Computed values

Compound; Space group; Functional; Mean atomic volume [Å^3/atom]
K5IO6; C2/m, monoclinic; r2SCAN; 17.2
KLi3U2Se6; C2/m; r²SCAN+rVV10; 25.5
C14H14IN3O2; P-1; r²SCAN+rVV10; 10.3
ScPd2AgGa2; P-3m1, trigonal; r2SCAN; 16.4
PdPtF5; C2/c; r2SCAN; 15.9
ScMnPd6; P4/mmm, tetragonal; r2SCAN; 15.3
AgInPoSe; I212121; r²SCAN+rVV10; 31.5
Rb2Rh(CO3)2; C2/m, monoclinic; r2SCAN; 15.7
Y5RuIr2; Pbam, orthorhombic; r2SCAN; 23.7
Ca3Ge2Si2; C2/m, monoclinic; r2SCAN; 23.2
GdCr4Al8; I4/mmm, tetragonal; r2SCAN; 16.3
Hf3Zr3RhBi2; P-62m, hexagonal; r2SCAN; 22.2